Calculated properties

When BaSrMnS3 [Pnma] is calculated with r2SCAN+rVV10, the rigidity modulus is 28.9 GPa, the Young's modulus of elasticity is 73.0 GPa, the Poisson's ratio is 0.26, the density is 4.11 g cm⁻³, the B is 51.3 GPa and the A^U is 0.05.